Calculated properties

crystal, space group, system, functional, remark, result
rhombohedral Rb3WO3F3, #146, +1.5% shear strain between [1-100] and [11-20], r2SCAN+D3(BJ), -, average high-frequency dielectric constant 2.410; directionally averaged long-wavelength refractive index 1.552
tetragonal ZrPbO4, #109, -, PBEsol, doubtful, average high-frequency dielectric constant 6.225; directionally averaged long-wavelength refractive index 2.495
rhombohedral K4SSe, #166, -, r2SCAN, -, average high-frequency dielectric constant 2.997; directionally averaged long-wavelength refractive index 1.731; double refraction (ne − no) -0.001
Cs2Rb2IBr3, Cm, -, r2SCAN, -, average high-frequency dielectric constant 2.503; directionally averaged long-wavelength refractive index 1.582
monoclinic Cs3K3BrCl2I3, #8, -, PBEsol, -, average high-frequency dielectric constant 2.776; directionally averaged long-wavelength refractive index 1.666
Cs2Sr2PAs, P4mm, -, r2SCAN, -, average high-frequency dielectric constant 5.360; directionally averaged long-wavelength refractive index 2.315
PbCd4TeSe4, Cm, -, r2SCAN, -, average high-frequency dielectric constant 6.831; directionally averaged long-wavelength refractive index 2.614
rhombohedral LiIrSSe, #160, -, PBEsol, doubtful, average high-frequency dielectric constant 11.64; directionally averaged long-wavelength refractive index 3.411